First-principles data

r2SCAN+SOC predicts that a neutral Ga vacancy defect in MgGa₂ (space group Fd-3m) (48 atoms per supercell) has a density of electronic states g(E) within roughly 0.4 eV on either side of the Fermi level of 0.393 states/eV per atom. r2SCAN+D3(BJ)-ATM+SOC gives a neutral In-on-Zn antisite in Rh2ZnIn5 (space group P42/m) (32-atom cell) a density of electronic states g(E) within roughly 0.4 eV on either side of the Fermi level of 0.312 states/eV per atom. hybrid DFT (HSE06) gives the (010) surface of Na2PtTe2 (space group Cmc21) (11.4 Å film) an E_vac − E_CBM of 3.7 eV. OFR2 predicts that CrRh₃ (space group Pm-3m) has a density of electronic states g(E) within roughly 0.2 eV on either side of the Fermi level of 0.994 states/eV per atom, an average electron speed at the Fermi level of 4.822 10⁵ m/s, a spin polarisation near the Fermi level of 29.74 % and a maximum spin magnetic moment on a single atom of 2.248 Bohr magnetons. DFT (r2SCAN) predicts that MoPt₅(010) (space group Cmmm) (5.9 Å thick) has a surface energy σ of 1.8 J/m². r2SCAN+rVV10 predicts that Ru substituting for Rh in RhPtGe2 (space group Pmn21) (1 in 8) has a density of electronic states g(E) within roughly 0.4 eV on either side of the Fermi level of 0.217 states/eV per atom. DFT (r2SCAN) predicts that the (010) surface of AgSnCrSe3 (space group Cmcm) (14.4 Å film) has a net magnetic moment μ of 0.5 μB per atom. DFT (PBEsol) gives a (001) film of zinc tungstate (ZnWO₄) (approximately 8 Å in thickness, {101}-oriented in the parent tetragonal frame, sulfur in place of the outermost oxygen) a mean NN distance of 1.943 angstrom, a vertical height h between the lowest and highest atoms of 8.684 angstrom and a nearest-neighbour distance from a substitution site to the rest of the slab of 2.217 angstrom. r2SCAN+rVV10 predicts that a neutral Te vacancy defect (site 2 of 4) in TiMo₃Te₈ (space group Pmm2) (24 atoms per supercell, pure elements as reference) has a defect formation enthalpy ΔHf of 3.2 eV. SOGGA11 gives a neutral Ag-on-Sn antisite defect in Ag₅In₂Sn (space group Pmmm) (32 atoms per supercell) (remark: doubtful: the k-mesh, or the interpolation on it, may be too coarse) a density of electronic states g(E) within roughly 0.4 eV on either side of the Fermi level of 0.313 states/eV per atom. sX-LDA predicts that In₄AlP₄Sb(11-20) (space group Cm) (8.4 Å thick) has an ionisation energy of 5.4 eV. DFT (r2SCAN) gives Ga₃NAsSb (space group Cm) a cell parameter a of 12.76 angstrom, a b lattice parameter of 3.835 angstrom, a lattice parameter c of 5.391 angstrom, a mass per unit volume of 5.819 g/cm^3, a mean NN distance of 2.173 angstrom and a cell angle beta (conventional cell) of 114.7 degrees. DFT (r2SCAN) gives HfNb₆Mo₂ (space group C2/m) a shortest interatomic distance of 2.720 angstrom. vdW-DF2 predicts that HfPtAl(10-10) (space group P-62m) (6.1 Å thick) has a work function Φ of 4.3 eV. DFT (PBEsol) predicts that Mg3Zn5S5Te3 (space group P3m1) has a theoretical largest spacing between adjacent energy levels near the Fermi level of 0.316 eV and a theoretical electronic gap between occupied and empty levels of 0.316 eV. SevenNet-0 (machine-learned potential) gives Rb₂MgHF₃ (space group Immm) (remark: without LO-TO splitting) a highest Γ-point phonon frequency of 1025 cm⁻¹.